DFT results

At the r²SCAN ΔSCF on r²SCAN+rVV10 geometries level, a C atom (in CHO; bonded to H and O, and to N of the surface) of reacted HCOOH (split into OH (on Si) and CHO (on N and Si)) on pristine (0001) facet of β-phase Si3N4 (coverage = 0.67/nm2) (remark: not checked against measurements; the surface is metastable, as it has a lower form; other products may be lower) shows a C 1s CLS, initial-state component, relative to C bonded to H and 2 O in HCOOH(g) of 1.38 eV. At the r²SCAN ΔSCF on r²SCAN+rVV10 geometries level, a C atom (bonded to O and 2 C) of intact adsorbed hexafluoroacetylacetone (enol) on clean (110)-oriented In0.5Ga0.5As surface (coverage = 0.69/nm2) (remark: not checked against measurements; the alloy is an ordered stand-in) shows an initial-state part of the C 1s shift (relative to C bonded to O and 2 C in gaseous Hhfac, 1.23, 1.43 and 1.54 Å from its heavy neighbours) of -1.27 eV. According to r²SCAN ΔSCF on r²SCAN+rVV10 geometries, a C atom (in C3HCoNO4; bonded to O and Co; one of 3 alike) of reacted Co(CO)3(NO) (turned into C3HCoNO4 (with H from the slab, on Si)) on Si(100)-(2×1), with one OH and one H on each dimer, and every OH on the same side of the row (coverage 0.85 per nm²) (remark: not checked against measurements; the surface is metastable, as it has a lower form; other products may be lower) has an initial-state contribution to the C 1s XPS shift relative to C bonded to O and Co in the isolated Co(CO)3(NO) molecule of -0.70 eV. At the r²SCAN ΔSCF on r²SCAN+rVV10 geometries level, a C atom (in CO; bonded to O, and to 3 Ta of the surface) of the adsorbed product of the step Ru(dmbd)(CO)3 → Ru(dmbd)(CO)2* + CO* (dmbd = 2,3-dimethylbutadiene) on bare (110)-oriented tantalum surface (coverage = 0.81/nm2) (remark: not checked against measurements; the product may have lower forms) shows an initial-state part of the C 1s shift (relative to C bonded to O and Ru in gaseous Ru(dmbd)(CO)3, after adding the adsorbate-free surface's work function) of -0.77 eV. According to r²SCAN ΔSCF on r²SCAN+rVV10 geometries, a C atom (bonded to H and 2 C; one of 2 alike) of intact adsorbed thiophene on p(2×2) asymmetric-dimer reconstruction of clean Ge(100) (coverage = 0.78/nm2) (remark: not checked against measurements) has an initial-state part of the C 1s shift (relative to C bonded to H and 2 C in gaseous thiophene) of 0.80 eV. At the r²SCAN ΔSCF on r²SCAN+rVV10 geometries level, a C atom (in C9H21O3Ti; bonded to 3 H and C; one of 6 alike) of the adsorbed product of the step N-H* + Ti(OiPr)4 → N-Ti(OiPr)3* + iPrOH on TiN(111), with a full layer of NH in the places of the next N (coverage 1.08 per nm²) (remark: not checked against measurements; an idealized termination; the product may have lower forms) shows an initial-state part of the C 1s shift (relative to C bonded to 3 H and C in gaseous Ti(OiPr)4, after adding the adsorbate-free surface's work function) of -0.15 eV. According to r²SCAN ΔSCF on r²SCAN+rVV10 geometries, a C atom (bonded to 3 H and C; one of 6 alike) of intact adsorbed Mo(NtBu)2(NMe2)2 on bare (111)-oriented copper surface (coverage = 0.67/nm2) (remark: not checked against measurements) has an initial-state part of the C 1s shift (relative to C bonded to 3 H and C in gaseous Mo(NtBu)2(NMe2)2, after adding the adsorbate-free surface's work function) of 1.61 eV. According to r²SCAN ΔSCF on r²SCAN+rVV10 geometries, a C atom (bonded to O, and to O and Hf of the surface) of intact adsorbed CO on bare (001) surface of monoclinic HfO2 (coverage = 0.95/nm2) (remark: not checked against measurements; the surface is metastable, as it has a lower form; a bond of the surface opens) has an initial-state component of the C 1s binding energy shift with respect to C bound to O in gaseous CO of 1.02 eV. According to r²SCAN ΔSCF on r²SCAN+rVV10 geometries, a C atom (in C5H7O2; bonded to O and 2 C; one of 2 alike) of reacted acetylacetone (enol) (split into C5H7O2 (on Si) and H (on O)) on dehydrated a-SiO2 (strained, exposed Si sites, 1.4 free OH nm⁻²) (coverage = 0.69/nm2) (remark: not checked against measurements; one small patch, and a learned potential made the glass; the surface is metastable, as it has a lower form; other products may be lower) has an initial-state part of the C 1s shift (relative to C bonded to O and 2 C in gaseous Hacac, C-O 1.25 Å, C-C 1.43 to 1.50 Å) of 1.70 eV. According to r²SCAN ΔSCF on r²SCAN+rVV10 geometries, a C atom (bonded to 3 H and C) of intact adsorbed HNEtMe on bare CoSi2(111), ending in a Si-Co-Si trilayer (coverage 0.91 per nm²) (remark: not checked against measurements) has an initial-state part of the C 1s shift (relative to C bonded to 3 H and C in gaseous HNEtMe, after adding the adsorbate-free surface's work function) of 1.92 eV. According to r²SCAN ΔSCF on r²SCAN+rVV10 geometries, a C atom (bonded to O and 2 C) of intact adsorbed acetylacetone (enol) on (0001)-oriented hexagonal La2O3 with a hydroxylated surface carrying 10.0 OH sites per nm² (coverage = 0.83/nm2) (remark: not checked against measurements; one of several forms of this termination; the surface is metastable, as it has a lower form; at best metastable, as a reacted form is lower; a bond of the surface opens) has an initial-state part of the C 1s shift (relative to C bonded to O and 2 C in gaseous Hacac, 1.31, 1.38 and 1.49 Å from its heavy neighbours) of -1.65 eV. According to r²SCAN ΔSCF on r²SCAN+rVV10 geometries, a C atom (bonded to H and 2 C; one of 3 alike) of intact adsorbed pyridine on clean (111)-oriented Cu2O surface (coverage = 0.81/nm2) (remark: not checked against measurements; another termination may be more stable; the surface is metastable, as it has a lower form; includes a rearrangement of the slab) has an initial-state part of the C 1s shift (relative to C bonded to H and 2 C in gaseous pyridine, a mean over 3 such atoms) of 1.58 eV. According to r²SCAN ΔSCF on r²SCAN+rVV10 geometries, a C atom (bonded to 2 H, C and S) of intact adsorbed EtSH on unterminated 4H-SiC(11-20) surface (coverage = 0.93/nm2) (remark: its lab check passed, but had no case like this; at best metastable, as a reacted form is lower) has an initial-state C 1s chemical shift referenced to the substrate signal of 2.28 eV. At the r²SCAN ΔSCF on r²SCAN+rVV10 geometries level, a C atom (bonded to O and 2 C; one of 2 alike) of intact adsorbed Ru(acac)3 on bare (110)-oriented molybdenum surface (coverage = 0.65/nm2) (remark: not checked against measurements; partly dissociated, with a bond stretched by over 18%; at best metastable, as a reacted form is lower) shows an initial-state C 1s binding energy shift (vs. C bound to 4 H in gaseous CH4, work function of the adsorbate-free surface added) of 4.07 eV.